[r²SCAN] indium zinc oxide (amorphous, 5 In per 1 Zn), 14 O atoms (those within 4 Å of the defect) at interstitial H (charge -1; as H on metal; nearest metals In at 1.9 Å, In at 1.9 Å, Zn at 2.8 Å, Zn at 2.9 Å and In at 3.1 Å) (remark: not checked against measurements; a learned potential made the glass; usually not the lowest form at this charge; includes a lasting rearrangement of the glass; without the cell's charged background, about 0.2 eV higher per unit of positive charge): mean initial-state O 1s binding-energy shift (relative to the same atoms without the defect) = -0.04 eV